Calculated properties

With WC, we obtain for neutral antisite C on the Si sublattice (site 2 of 2) in TiSiC2 (P3m1, No. 156) (32-atom supercell, elemental reference states) (remark: doubtful: it includes the strain energy of another functional's geometry) a formation energy of 4.61 eV.
With DFT (PBEsol), we obtain for an ultrathin sheet of WMoS2Se2 (biaxially strained in-plane by +2.25%) a lattice constant a of 3.276 Å, a lattice constant b of 5.672 Å and a height between the outermost atoms of 3.310 Å.
Calculations on CoNi3H4 (Pm-3m, No. 221) with r2SCAN meta-GGA yield a calculated band gap of 0.00 eV.
With AM05, we obtain for a neutral Sn monovacancy in ordered Sn0.5Ge0.5O2 (Cmmm, No. 65) (24-atom supercell, elemental reference states) (remark: doubtful: it includes the strain energy of another functional's geometry) a formation energy of 10.19 eV.